First-principles data

crystal; symmetry; theory; average volume per atom [Å3/atom]
manganese cobalt beryllium silicide MnCo5BeSi; P4/mmm; r²SCAN; 10.5